First-principles data

According to r2SCAN+U, Mn3OsO6 (manganese osmium oxide) [P1, no. 1] has a density of 6.78 g/cm3.
According to GW (G₀W₀@r2SCAN), Sr2PI2 [C2/m, no. 12] (start: r²SCAN) has a calculated bandgap of 2.4 eV.
According to r2SCAN+rVV10, KFeCl4 (potassium iron chloride) [I4_1/a, no. 88] has a magnetic moment per atom of 0.0 Bohr magnetons per atom.
At the DFT-r2SCAN level, the Ba-Mg-Pt compound BaMgPt [Pnma, no. 62] shows a magnetic moment per atom of 0.0 Bohr magnetons per atom.
According to r2SCAN+U, CdCoTc2O6 (cadmium cobalt technetium oxide) [R3, no. 146] has a density of 6.63 g/cm3 and a ΔE vs. competing phases of 39 meV atom⁻¹.
According to DFT-HSE06, LiSbS2 [C2/c, no. 15] has a calculated bandgap of 2.2 eV.
According to r2SCAN+rVV10, RbCs3OBr2 [Immm, no. 71] has a density of 3.95 g/cm3, a ΔE vs. competing phases of 36 meV atom⁻¹ and an energy of cohesion of 2.94 eV atom⁻¹.
At the DFT-PBE level, spinel MgTm2S4 shows a density of 4.82 g/cm3 and a ΔE vs. competing phases of -6 meV atom⁻¹.